{"compound": "AgCLa2Rh", "space_group": "P4/mmm", "method": "r2SCAN meta-GGA", "states at the Fermi level per eV per atom of its element (La 5d)": 0.51, "states at the Fermi level per eV per atom of its element (La 4f)": 0.054, "states at the Fermi level per eV per atom of its element (Rh 4d)": 0.25, "states at the Fermi level per eV per atom of its element (Ag 4d)": 0.033, "states at the Fermi level per eV per atom of its element (C 2p)": 0.091}
{"compound": "Li2CuTaSe4", "space_group": "P-42m", "method": "r2SCAN+rVV10", "electron mass (in the ab plane) [m_e]": 0.80, "electron mass (along c) [m_e]": 1.3}
{"compound": "BCaPt4", "space_group": "P6/mmm", "method": "r2SCAN meta-GGA", "mean Bader charge (Ca) [e]": 1.48, "mean Bader charge (Pt) [e]": -0.46, "mean Bader charge (B) [e]": 0.37}
{"compound": "CaAuIn4", "space_group": "Cmcm", "method": "r2SCAN meta-GGA", "mean Bader charge (Ca) [e]": 1.39, "mean Bader charge (Au) [e]": -1.29, "mean Bader charge (In) [e]": -0.02}
{"compound": "CaSnGeO5", "space_group": "C2/c", "method": "r2SCAN meta-GGA", "electrons per atom (filled shells, Sn 5s)": 0.6, "band centre from the valence band top (filled shells, Sn 5s) [eV]": -6.45, "electrons per atom (filled shells, Sn 5p)": 0.9, "band centre from the valence band top (filled shells, Sn 5p) [eV]": -3.78, "electrons per atom (filled shells, Ge 4s)": 0.5, "band centre from the valence band top (filled shells, Ge 4s) [eV]": -6.93}
{"compound": "CsKS3V", "space_group": "C2/m", "method": "r2SCAN+rVV10", "electrons per atom (filled shells, S 3p)": 4.8, "band centre from the valence band top (filled shells, S 3p) [eV]": -2.83}
{"compound": "K2Se6Tb2Zr", "space_group": "C2/m", "method": "r2SCAN+rVV10", "remark": "4f levels left out", "energy above hull [meV/atom]": 14, "density [g/cm³]": 4.87}
{"compound": "Ga2Pt9Sc", "space_group": "P4/mmm", "method": "r2SCAN meta-GGA", "interband ε2 (3 eV)": 17, "interband ε2 (5 eV)": 8.8}
{"compound": "K2CdPu3O12", "space_group": "P2/c", "method": "r2SCAN meta-GGA", "magnetisation [T]": 0.16}
{"compound": "Ca2F8InNa", "space_group": "Pmmm", "method": "r2SCAN meta-GGA", "electrons per atom (filled shells, In 5s)": 0.4, "band centre from the valence band top (filled shells, In 5s) [eV]": -5.13, "electrons per atom (filled shells, In 5p)": 0.5, "band centre from the valence band top (filled shells, In 5p) [eV]": -3.65, "electrons per atom (filled shells, F 2p)": 5.7, "band centre from the valence band top (filled shells, F 2p) [eV]": -2.03}
{"compound": "FeHfRuTi", "space_group": "P4mm", "method": "r2SCAN meta-GGA", "plasma frequency [eV]": 3.60, "rms Fermi velocity [×10⁵ m/s]": 5.38, "resistivity times mean free path [×10⁻¹⁶ Ω m²]": 21.3, "lowest plasma frequency [eV]": 3.10, "highest plasma frequency [eV]": 3.82, "resistivity times mean free path along best axis [×10⁻¹⁶ Ω m²]": 18.7}
{"compound": "NiS6V3", "space_group": "P-1", "method": "r2SCAN meta-GGA", "resistivity times mean free path along worst axis [×10⁻¹⁶ Ω m²]": 80.2, "spin polarisation of current [%]": 100}
{"compound": "CaPdSn4", "space_group": "P2_1/m", "method": "r2SCAN meta-GGA", "states at the Fermi level per eV per atom of its element (Ca 3d)": 0.27, "states at the Fermi level per eV per atom of its element (Pd 4d)": 0.21, "states at the Fermi level per eV per atom of its element (Sn 5s)": 0.096, "states at the Fermi level per eV per atom of its element (Sn 5p)": 0.40}
{"compound": "C6H5CuN4O2S", "space_group": "P2_1/c", "method": "r2SCAN+rVV10", "elastic constant (C44) [GPa]": 6.8, "elastic constant (C55) [GPa]": 12.4, "elastic constant (C66) [GPa]": 12.2, "elastic constant (C15) [GPa]": -11.8, "elastic constant (C25) [GPa]": 3.5, "elastic constant (C35) [GPa]": -5.1}
{"compound": "PbGa2NpCl8", "space_group": "P2/m", "method": "r2SCAN+rVV10", "hole mass (at 3° from c) [m_e]": 3.0, "hole mass (at 3° from the normal to the bc plane) [m_e]": 8.5, "hole mass (along b) [m_e]": 13}
{"compound": "Cu4La3Si4", "space_group": "Immm", "method": "r2SCAN meta-GGA", "states at the Fermi level per eV per atom of its element (La 5d)": 0.43, "states at the Fermi level per eV per atom of its element (La 4f)": 0.046, "states at the Fermi level per eV per atom of its element (Cu 3d)": 0.12, "states at the Fermi level per eV per atom of its element (Si 3p)": 0.26}
{"compound": "Rh4ScSi2", "space_group": "Pnma", "method": "r2SCAN meta-GGA", "bulk modulus [GPa]": 217}
{"compound": "BaSrMnSe3", "space_group": "Pnma", "method": "r2SCAN+rVV10", "bulk modulus [GPa]": 44}
{"compound": "CoPd2Ta", "space_group": "Amm2", "method": "r2SCAN meta-GGA", "resistivity times mean free path along worst axis [×10⁻¹⁶ Ω m²]": 50.1}
{"compound": "LiMo2NpO8", "space_group": "C2", "method": "r2SCAN meta-GGA", "electron density of states mass [m_e]": 4.3, "effective density of conduction states at 300 K [per cm³]": 2.2e+20, "distance to the next conduction band of its spin [eV]": 0.12, "hole mass [m_e]": 13, "hole density of states mass [m_e]": 9.6, "effective density of valence states at 300 K [per cm³]": 7.5e+20}
{"compound": "MnO6TeTi", "space_group": "P-31c", "method": "HSE06 hybrid DFT", "calculated band gap [eV]": 3.08}
{"compound": "CuNiO4Rh", "space_group": "Imma", "method": "r2SCAN+U", "field gradient Vzz (Cu) [×10²¹ V/m²]": -15.7, "field gradient's asymmetry (Cu)": 0.05, "quadrupole coupling size (Cu) [MHz]": 83.5, "highest NQR line (Cu) [MHz]": 41.8, "field gradient Vzz (Ni) [×10²¹ V/m²]": 0.84, "field gradient's asymmetry (Ni)": 0.34}
{"compound": "GeMnNa2O4", "space_group": "Pc", "method": "r2SCAN+U", "elastic constant (C46) [GPa]": 0.0}
{"compound": "GaIrZr2", "space_group": "P2_1/m", "method": "r2SCAN meta-GGA", "states at Fermi level with spin-orbit coupling [per eV per atom]": 0.53}
{"compound": "BaCo(SeO4)2", "space_group": "R-3", "method": "HSE06 hybrid DFT", "calculated least direct gap [eV]": 4.54}
{"compound": "AuNiZn", "space_group": "Cm", "method": "r2SCAN meta-GGA", "formation energy [eV per atom]": -0.14}
{"compound": "Br4CaNaTl", "space_group": "Imma", "method": "r2SCAN+rVV10", "energy above hull [meV/atom]": 61, "cohesive energy [eV/atom]": 3.39, "density [g/cm³]": 4.18, "formation energy with spin-orbit coupling [eV/atom]": -1.701}
{"compound": "Ca2MgCu4Si3", "space_group": "P-4m2", "method": "r2SCAN meta-GGA", "electrons per atom (filled shells, Cu 3d)": 9.7, "band centre from the Fermi level (filled shells, Cu 3d) [eV]": -3.59, "electrons per atom (filled shells, Si 3p)": 3.7, "band centre from the Fermi level (filled shells, Si 3p) [eV]": -2.88}
{"compound": "Co2Ge7Sc3", "space_group": "Cmmm", "method": "r2SCAN meta-GGA", "resistivity times mean free path along worst axis [×10⁻¹⁶ Ω m²]": 39.8}
{"compound": "AlAuS2", "space_group": "R-3m", "method": "r2SCAN shifted to the HSE06 gap", "calculated onset above band gap [eV]": 0.57, "onset of direct absorption at 10 per μm [eV]": 3.28, "direct absorption at 589 nm [per μm]": 0.00, "efficiency of an ideal solar cell 0.5 μm thick by direct absorption [%]": 3.2}
{"compound": "Li2NpS6Y2", "space_group": "C2/m", "method": "r2SCAN meta-GGA", "volume [Å³ per atom]": 22.7}
{"compound": "Hf3CuAl3Ge2", "space_group": "P-62m", "method": "r2SCAN meta-GGA", "plasma frequency [eV]": 1.64, "rms Fermi velocity [×10⁵ m/s]": 3.63, "resistivity times mean free path [×10⁻¹⁶ Ω m²]": 69.8, "lowest plasma frequency [eV]": 1.62, "highest plasma frequency [eV]": 1.66, "resistivity times mean free path along best axis [×10⁻¹⁶ Ω m²]": 67.5}